Calculated properties

According to r2SCAN, a (-211)-oriented K3Pb5ThF17 surface (No. 1) has a surface energy γ of 0.37 J/m^2. At the r2SCAN level, ZnBeO2 (No. 92) shows a calculated band gap of 3.39 eV. At the Boltzmann equation in PET-MAD, on a structure that the potential relaxed and DFT didn't level, Be4PtTe4 (No. 215) (temperature: 300) shows a mean LTC at 300 K (phonon Boltzmann equation, machine-learned force field) of 2.30 W/(m K), a κ_L along the highest-κ_L direction (BTE, MLIP, 300 K) of 2.30 W/(m K), a MLIP-BTE phonon thermal conductivity at 300 K, minimised over all directions of 2.30 W/(m K), a κ_ph anisotropy ratio (max/min, 300 K, MLFF + BTE) of 1.00, an orientation-averaged phonon thermal conductivity at 300 K excluding phonon-isotope scattering (BTE with MLIP force constants) of 2.37 W/(m K) and a MLIP-BTE average phonon linewidth normalized by frequency at 300 K of 3.88 %. At the r2SCAN+rVV10 level, Sc3SiB5 (No. 155) shows a V/N of 11.0 Å³ per atom. At the Boltzmann equation in r2SCAN+rVV10, with Mg's mass set to 50.9 level, MgVS2 (No. 166) (temperature: 300, mass of: Mg, mass: 50.9) (remark: without scattering by spins) shows a b-axis lattice thermal conductivity at 300 K (BTE, r2SCAN) with the atomic mass of one element changed of 9.27 W/(m K) and a c-axis lattice thermal conductivity at 300 K from the Boltzmann transport equation in r2SCAN with the atomic mass of one element altered of 10.16 W/(m K). At the r2SCAN level, RaPbSi (No. 31) shows a calculated band gap of 0.66 eV. According to HSE06+D3, PdSnSe4 (P2/c) has a calculated band gap of 0.22 eV. According to r2SCAN+rVV10, Rh3AgIn4 (Im-3m) has a shear modulus G of 29.3 GPa and a Young's modulus of elasticity of 82.6 GPa. At the r2SCAN level, Ac2Po3S2 (No. 63) shows a shear modulus G of 19 GPa and a Young's modulus of elasticity of 50 GPa. According to the bands' velocities (r2SCAN, with PBEsol's spin-orbit correction), HfTaZnGa4Ge (No. 3) (spin-orbit: if heavy) has a r²SCAN intraband plasma frequency with spin-orbit coupling correction, if any of 3.67 eV. According to r2SCAN, CrB-type TaB has a calculated density of 14.18 g/cc, a formation energy ΔE_cp relative to the most competing phases of -69 meV per atom, a cohesive energy per atom of 7.96 eV/atom and a DOS at the Fermi level of 0.20 per eV per atom. In experiments on it, the density is 14 g/cm³ (CrB type, pycnometer). At the r2SCAN+rVV10 level, a (11-20)-oriented KAu3SnSi2Te6 surface (No. 149) shows a surface energy γ of 0.33 J/m^2. At the PBEsol level, DyAlB4 (No. 65) shows a room-temperature resistivity of 10.9 μΩ·cm. At the r2SCAN+rVV10 level, a (010)-oriented surface of SiO(SO3) (No. 33) shows a valence band maximum below the vacuum level of 7.14 eV. At the r2SCAN+rVV10 level, ordered Hg0.2Cd0.4Zn0.4 (No. 166) shows a V/N of 18.9 Å³ per atom. According to a learned potential, on a structure that the potential relaxed and DFT didn't, NaHg2GaTe4 (No. 82) has a mean atomic volume of the structure optimised with a machine-learned potential and not with DFT of 33.44 Å³ per atom, an energy of formation ΔE_f from a machine-learned interatomic potential at the geometry optimized with that potential rather than DFT of -0.406 eV/atom and a MLP-predicted formation energy with respect to competing phases for a structure relaxed by the MLP only, without DFT of 57 meV per atom. According to Boltzmann equation in the hybrid HSE06, delafossite LaCuO2 (No. 166) (temperature: 300) has a mean phonon thermal conductivity at 300 K from Boltzmann transport with the HSE06 hybrid functional of 18.19 W/(m K), a phonon thermal conductivity κ_ph at 300 K in the direction of poorest heat conduction, calculated with HSE06 of 14.56 W/(m K), a HSE06 anisotropy ratio (max/min) of the lattice thermal conductivity at 300 K of 1.7, a mode-averaged phonon linewidth normalized by frequency at 300 K with the HSE06 hybrid functional of 2.6 % and a coherence fraction κ_C/κ_L at 300 K (HSE06, BTE) of 0.89 %. According to PBEsol, TiWC2 (No. 166) has a V/N of 10.1 Å³ per atom. At the r2SCAN level, SrAlNbO5 (No. 15) shows a bulk modulus B of 125 GPa. At the a photodiode's simulation (drift-diffusion, with HSE06's gap and AMSET on r2SCAN's bands) level, MgInAlO4 (No. 10) (wavelength: 213, thickness: 1000, diameter: 30, bias: 2, gap: HSE06, bands: semilocal) shows a PD bandwidth of 25.82 GHz, a QE (λ = 213 nm) of 100 %, a bandwidth-efficiency product (BEP) of 25.82 GHz and a photocurrent density at saturation of 2798.5 A/cm². At the HSE06 level, AlS (No. 194) shows a calculated band gap of 2.60 eV. According to r2SCAN, DyCuCd (No. 189) has a calculated density of 9.17 g/cc, a formation energy ΔE_cp relative to the most competing phases of -2 meV per atom and a DOS at the Fermi level of 0.59 per eV per atom. At the r2SCAN level, a (111)-oriented FeCoNi2 surface (No. 131) shows a surface energy γ of 2.61 J/m^2. At the r2SCAN level, a (103)-oriented YCoN surface (No. 131) shows a surface energy γ of 1.78 J/m^2.